According to rigid-ion Morse (force field), BaO6SrZr2 (space group I-42m, No. 121) (remark: doubtful: the cell and its end members may not have kept one structure) has an enthalpy of mixing ΔH_mix from the I4/mcm end members BaZrO3 and SrZrO3 of 8.124 meV atom⁻¹.